Calculations on trigonal Bi$_{4}$OI in P$\bar{3}$m1, No. 164 with r2SCAN+rVV10 yield a net magnetic moment of 0.00 μB per atom. With HSE06, we obtain for Cs2In2Sb2O7 in P-3m1 a calculated least direct gap of 4.42 eV. Calculations on rhombohedral NaGeAs in R3m, No. 160 (temperature: 900, doping: 20) with r2SCAN yield a conductivity mass with 10²⁰ electrons per cm³ at 900 K of 0.30 mₑ, a complexity factor with 10²⁰ electrons per cm³ at 900 K of 6.2, a peak power factor with electrons at 900 K for 10 fs along the best axis of 86.8 μW/(cm K²), a conductivity mass with 10²⁰ holes per cm³ at 900 K of 0.45 mₑ, a complexity factor with 10²⁰ holes per cm³ at 900 K of 3.5 and a peak power factor with holes at 900 K for 10 fs along the best axis of 106.6 μW/(cm K²). Calculations on VReO6 in C2 with HSE06 yield a net magnetic moment of 0.00 μB per atom. Calculations on SrAl2Si in Cmcm with r2SCAN+rVV10 yield a volume of 22.2 Å³ per atom. Calculations on orthorhombic ZrVO$_{3}$(PO$_{4}$) in Pca2$_{1}$, No. 29 with r2SCAN, of the electrons alone, at long wavelengths yield a refractive index of 1.812 and a birefringence of 0.010. With HSE06, we obtain for LiAl2VN4 in Pmn21 a calculated least direct gap of 3.84 eV. With r2SCAN+rVV10, we obtain for orthorhombic AgAuBr$_{4}$ in Ibam, No. 72 a density of 5.82 g/cm³ and a cohesive energy of 2.41 eV/atom. With r2SCAN with independent particles and G0W0's gap, at long wavelengths, we obtain for Ge2TeSe in R3m (gap: G0W0, wavelength: 1064, thickness: 500) a long-wave refractive index by independent particles of 4.23 and a long-wave birefringence by independent particles of 0.988. Calculations on trigonal Hf$_{4}$In$_{3}$C$_{2}$Cl$_{2}$ in P$\bar{3}$m1, No. 164 (wavelength: 633, thickness: 10) with r2SCAN+rVV10 yield a least plasma energy over polarisations of 0.30 eV, a reflectance at 633 nm of 52 %, a plasmonic quality −ε1/ε2 at 633 nm of 0.00, a lightness L* of 81, a redness a* of -4 and a yellowness b* of -6. With HSE06, we obtain for hexagonal CsSb$_{4}$O$_{6}$I in P6/mmm, No. 191 a calculated band gap of 3.29 eV. With rev-vdW-DF2, we obtain for orthorhombic Hg$_{4}$ScF$_{5}$ in Cmmm, No. 65 a density of 8.05 g/cm³ and an energy above competing phases of 38 meV/atom. With r2SCAN, we obtain for tetragonal CuN$_{3}$ in I4$_{1}$/amd, No. 141 a net magnetic moment of 0.00 μB per atom. With r2SCAN+rVV10 with independent particles and r2SCAN+rVV10's gap, we obtain for orthorhombic BiSI in Pmmn, No. 59 an electronic permittivity by independent particles of 9.99 and a spread of the onset of absorption between polarisations of 0.25 eV. With PBEsol, we obtain for tetragonal BiTh$_{2}$N$_{2}$ in I4/mmm, No. 139 a net magnetic moment of 0.00 μB per atom. Calculations on the (111) facet of Cu3Au-type Pt$_{3}$Pb with the study of adsorption in BEEF-vdW (on RPBE's structures) yield a spread of the adsorption energy of H over BEEF-vdW's ensemble of 0.10 eV. With PET-OMAD, Reuss's bound at 300 K (on a structure that the potential relaxed and DFT didn't), we obtain for Pd3HgTlSe2 in R-3m a Reuss bulk modulus at 300 K by a learned potential of 62 GPa. Calculations on orthorhombic KAg$_{3}$O$_{2}$ in Ima2, No. 46 (temperature: 300) with r2SCAN yield a share of the heat-carrying phonons' scattering that is by four-phonon collisions at 300 K by the Boltzmann equation in r2SCAN of 22 % and a free path beyond which half of the heat is carried at 300 K by the Boltzmann equation in r2SCAN of 5.7 nm. With r2SCAN+rVV10, we obtain for cubic Ba$_{2}$ZrTiO$_{6}$ in Fm$\bar{3}$m, No. 225 a volume of 13.6 Å³ per atom. Calculations on NaAlP2O7 in P21/c with r2SCAN yield an electronic permittivity of 2.45. With r2SCAN, we obtain for TlSe-type TlInS$_{2}$ a density of 6.09 g/cm³, an energy above competing phases of 18 meV/atom and a cohesive energy of 3.28 eV/atom. With r2SCAN, we obtain for cubic TlCl in Pm$\bar{3}$m, No. 221 an electronic permittivity of 5.11. In experiments on TlCl (Pm-3m), the electronic permittivity is 5.1 (square of refractive index). Calculations on cubic CaLa$_{3}$ON$_{3}$ in I$\bar{4}$3m, No. 217 with r2SCAN+rVV10 yield a net magnetic moment of 0.00 μB per atom. With linear response in r2SCAN, we obtain for orthorhombic YRuH$_{3}$ in Cmcm, No. 63 an electron-phonon coupling λ of 0.60.